DFT results

## V2CrMn in Fm-3m, (110) surface, 8.1 Å film
HSE06 results
theoretical energy band gap: 0.00 eV